Simulation summary

We ran DD-RSH-CAM on Ba2GaO3Br (space group P4/nmm) (on the lattice of Ba2InO3Br) and found that its calculated minimum direct energy gap is 3.957 eV.